Simulation summary

CH₂CNCH₂(ads) on IrSi(011) (b < a < c setting) with outermost Si layer; rev-vdW-DF2 (remark: this method missed its lab check); formation energy (against CH4(g), NH3(g) and H2(g)) 3.62 eV
interstitial H near the interface of Si3N4 on Si(001), 0.5 Å into the Si from interface 1, bonded to 1 N at charge +1, bonded to 2 Si at charge -1, Fermi level at the VBM of Si, against H2 molecules; r2SCAN (remark: one site in one model; the H stays a proton, with its electrons on the stack's own atoms; not checked against measurements); formation energy (charge 0) 1.07 eV
c-[CH₂CH₂CH₂CHCHCH] adsorbed on Mo₃Si(110) with Si termination; optB88-vdW//rev-vdW-DF2 (remark: the same calculation in rev-vdW-DF2 missed its lab check); formation energy (against CH4(g) and H2(g)) 4.56 eV
interstitial oxygen in amorphous indium zinc oxide (In:Zn = 5:1), where, in charge state 0, a peroxide bond joins an O with 2.16 and 2.24 Å bonds to In and an O with 2.16 and 2.28 Å bonds to In, EF at the conduction band bottom, referenced to half the energy of O₂; HISS (remark: a learned potential made the glass; not checked against measurements, and a related check on crystals missed; one site in one model; includes a lasting rearrangement of the glass); formation energy (charge -2) -1.01 eV
SiH₂F adsorbed on Si-terminated t-MoSi₂(112); optB88-vdW//rev-vdW-DF2 (remark: the same calculation in rev-vdW-DF2 missed its lab check); formation energy (against HF(g), SiH4(g) and H2(g)) -1.97 eV
cyclo-CCHCH(O)CHCH adsorbed on Mo(321); rev-vdW-DF2 (remark: this method missed its lab check); formation energy (against H2O(g), CH4(g) and H2(g)) 3.76 eV
CCCC(CF₂)O on Al-terminated θ-CuAl₂(001); optB88-vdW//rev-vdW-DF2 (remark: the same calculation in rev-vdW-DF2 missed its lab check); formation energy (against CH4(g), H2O(g), HF(g) and H2(g)) 7.75 eV
N on O's site in amorphous Ga2O3, at an O site originally bonded to Ga at 1.86 Å, Ga at 1.89 Å, Ga at 1.96 Å, Fermi level at the conduction band minimum, against ½N2 and ½O2; HSE06 (relaxed in HSE06) (remark: a learned potential made the glass; not checked against measurements, and a related check on crystals missed; one site in one model); formation energy (charge +1) 6.50 eV; formation energy (charge 0) 4.53 eV; formation energy (charge -1) 2.91 eV
self-trapped holes (a peroxide at charge +2) in amorphous In-Zn oxide (In:Zn = 1:5), on atoms within a few Å of an O site at the top of the valence band, originally bonded to Zn at 1.90 Å, Zn at 1.98 Å, Zn at 1.98 Å, Zn at 2.18 Å, Zn at 2.29 Å, Fermi level at the conduction band minimum, against the perfect film; DD-PBE0 (remark: a learned potential made the glass; not checked against measurements, and a related check on crystals missed; one site in one model); formation energy (charge +2) 3.35 eV
c-[CH₂CH₂CH₂CH₂CH₂CH] adsorbed on Mo₅Si₃(110) with Si termination; RPBE//rev-vdW-DF2 (remark: the same calculation in rev-vdW-DF2 missed its lab check); formation energy (against CH4(g) and H2(g)) 5.30 eV
Hf(cyclo[CCHCHCHCH]) adsorbed on Si-terminated HfSi(210) (axes b < c < a); optB88-vdW//rev-vdW-DF2 (remark: the same calculation in rev-vdW-DF2 missed its lab check); formation energy (against Hf(s), CH4(g) and H2(g)) 5.03 eV
CH3CH(CH3)NCHCO adsorbed on Ni(111); RPBE//rev-vdW-DF2 (remark: the same calculation in rev-vdW-DF2 missed its lab check); formation energy (against CH4(g), NH3(g), H2O(g) and H2(g)) 6.86 eV
interstitially incorporated N₂ molecule in amorphous gallium-zinc oxide (Ga:Zn molar ratio of 2:1), site beside a cavity, molecular N₂ when q = 0, no metal–N bond at either end, n-type limit with EF at the CBM, vs. N₂ gas; r2SCAN (remark: a learned potential made the glass; not checked against measurements; without dispersion; one site in one model); formation energy (charge 0) 0.22 eV
cyclo[CCCHCHCH] adsorbed on Al/Ir-terminated IrAl(110); r2SCAN+rVV10//rev-vdW-DF2 (remark: the same calculation in rev-vdW-DF2 missed its lab check); formation energy (against CH4(g) and H2(g)) 6.70 eV
absorbed moisture (a single H2O, molecular or as two -OH groups) in amorphous indium-gallium-zinc oxide with a metal atom ratio of 1:3:2, at a site beside a void where it rests at charge 0 as two hydroxyls, with O bonded to Ga at 1.91 Å, Zn at 2.05 Å, and O bonded to Zn at 2.03 Å, Zn at 2.06 Å, In at 2.17 Å, Fermi level at the conduction band minimum, against water vapour; DD-PBE0 (remark: a learned potential made the glass; not checked against measurements, and a related check on crystals missed; without dispersion; one site in one model; includes a lasting rearrangement of the glass); formation energy (charge 0) -1.25 eV
cyclo-C(CH)CHCHCHCH adsorbed on Rh(211); optB88-vdW//rev-vdW-DF2 (remark: the same calculation in rev-vdW-DF2 missed its lab check); formation energy (against CH4(g) and H2(g)) 5.16 eV